Computed values

compound; symmetry; functional; E_form [eV/atom]
YRhPdZn; F-43m; SevenNet-0 (machine-learned potential); -0.70